La$_{3}$NiCu$_{3}$ (space group C2/m, no. 12), (001) slab, 14.5-Å-thick slab
functional: r²SCAN
density of states within about 0.2 eV of the Fermi level: 0.760 states/eV per atom